Simulation summary

| crystal | functional | remark | result |
|---|---|---|---|
| VFeSb (110) (F-43m)/BaTiO3 (11-20) (R3m) | r2SCAN+rVV10 | - | work of separation per unit area 2.01 J m-2; shortest film–substrate distance 1.81 angstrom; interface dipole (ID) 0.94 eV |
| P-3m1 CaMg2N2(10-11) on I-42d ZnCN2(110) | r2SCAN+rVV10 | - | work of separation per unit area 1.07 J m-2; shortest film–substrate distance 2.01 angstrom; interface dipole (ID) -2.39 eV |
| Pb (111)/Ta2Si (112) (CuAl2 type) interface | r2SCAN+rVV10 | - | interface separation energy 1.98 J m-2; work of adhesion (limited to the metal's work of cohesion) 0.93 J m-2; equilibrium contact angle 0 degrees; metal–substrate distance 2.08 angstrom |
| InS (100) (Pnnm)/Cu2SiSe3 (010) (Cc) | r2SCAN+rVV10 | - | work of separation per unit area 0.50 J m-2; shortest film–substrate distance 2.15 angstrom; interface dipole (ID) 0.39 eV |
| BaGeO3 (001) (P2_12_12_1)/PbS (100) (Fm-3m) | r2SCAN+rVV10 | - | work of separation per unit area 0.47 J m-2; shortest film–substrate distance 2.52 angstrom; interface dipole (ID) -1.11 eV |
| SnO2 (100) (P4_2/mnm)/Ta3N5 (001) (Cmcm) | r2SCAN+rVV10 | - | work of separation per unit area 1.05 J m-2; shortest film–substrate distance 2.06 angstrom; interface dipole (ID) 0.86 eV |
| TaN (100) (Fm-3m)/Ta (100) (Im-3m) | r2SCAN+rVV10 | - | work of separation per unit area 3.06 J m-2; shortest film–substrate distance 2.19 angstrom; work function of TaN minus that of Ta -0.79 eV |
| Li (110)/TaB (111) (CrB type) interface | r2SCAN+rVV10 | - | interface separation energy 2.26 J m-2; work of adhesion (limited to the metal's work of cohesion) 1.10 J m-2; equilibrium contact angle 0 degrees; metal–substrate distance 1.82 angstrom |
| ZrO2 (111) (Fm-3m)/Ca2Pt3O8 (0001) (R-3m) | r2SCAN+rVV10 | - | work of separation per unit area 0.51 J m-2; shortest film–substrate distance 2.38 angstrom; interface dipole (ID) 0.45 eV |
| La2Si2O7 (001) (P2_1/c)/Nd2O2Se (0001) (P-3m1) | r2SCAN+rVV10 | - | work of separation per unit area 1.07 J m-2; shortest film–substrate distance 2.17 angstrom; interface dipole (ID) -0.58 eV |
| V2AlC (0001) (P6_3/mmc)/InSiTe3 (0001) (P-31m) | r2SCAN+rVV10 | this method failed a lab check: work of separation | work of separation per unit area 2.63 J m-2 |
| Fm-3m Al(100) on Fm-3m Ca(100) | r2SCAN+rVV10 | - | work of separation per unit area 1.70 J m-2; shortest film–substrate distance 3.26 angstrom; work function of Al minus that of Ca 1.41 eV |
| Pbam Y4C5(010) on I4/m Ti4O5(101) | r2SCAN+rVV10 | - | work of separation per unit area 3.21 J m-2; shortest film–substrate distance 1.99 angstrom; work function of Y4C5 minus that of Ti4O5 -0.61 eV |
| PtCoO2 (01-12) (R-3m)/Ag2SiS3 (001) (P2_1/c) | r2SCAN+rVV10 | this method failed a lab check: work of separation | work of separation per unit area 0.71 J m-2 |
| P63/mmc Ti2GaN(0001) on P-31c Ti3O(0001) | r2SCAN+rVV10 | - | work of separation per unit area 4.77 J m-2; shortest film–substrate distance 2.95 angstrom; work function of Ti2GaN minus that of Ti3O 0.16 eV |
| ZnGeP2 (101) (I-42d)/AlInN2 (100) (Pmc2_1) [wurtzite (11-20)] | r2SCAN+rVV10 | - | work of separation per unit area 1.63 J m-2; shortest film–substrate distance 1.69 angstrom; interface dipole (ID) 0.84 eV |
| RuO2 (110) (P4_2/mnm)/TbTe (100) (Fm-3m) | r2SCAN+rVV10 | - | work of separation per unit area 3.60 J m-2; shortest film–substrate distance 2.19 angstrom; work function of RuO2 minus that of TbTe 2.18 eV |
| CaMg2As2 (0001) (P-3m1)/ScN (100) (Fm-3m) | r2SCAN+rVV10 | - | work of separation per unit area 0.79 J m-2; shortest film–substrate distance 2.20 angstrom; interface dipole (ID) 0.42 eV |
| P6/mmm LaZn5(10-10) on Pnma IrGe(101) | r2SCAN+rVV10 | - | work of separation per unit area 3.13 J m-2; shortest film–substrate distance 2.44 angstrom; work function of LaZn5 minus that of IrGe -1.06 eV |
| Ni2Si (001) (Pnma)/In (001) (I4/mmm) | r2SCAN+rVV10 | - | work of separation per unit area 2.40 J m-2; shortest film–substrate distance 2.55 angstrom; work function of Ni2Si minus that of In 0.65 eV |
| TbMg (111) (Pm-3m)/SnSe (100) (Pnma) | r2SCAN+rVV10 | this method failed a lab check: work of separation | work of separation per unit area 2.15 J m-2 |
| Pd (111)/Mo-terminated MoC (0001) (tungsten carbide type) interface | r2SCAN+rVV10 | - | interface separation energy 4.81 J m-2; work of adhesion (limited to the metal's work of cohesion) 3.78 J m-2; equilibrium contact angle 0 degrees; metal–substrate distance 2.23 angstrom |
| CaO (100) (Fm-3m)/La2O3 (0001) (P-3m1) | r2SCAN+rVV10 | - | work of separation per unit area 0.95 J m-2; shortest film–substrate distance 2.35 angstrom; interface dipole (ID) -0.72 eV |
| YAg (100) (Pm-3m)/ZrO2 (001) (P4_2/nmc) | r2SCAN+rVV10 | this method failed a lab check: work of separation | work of separation per unit area 2.92 J m-2 |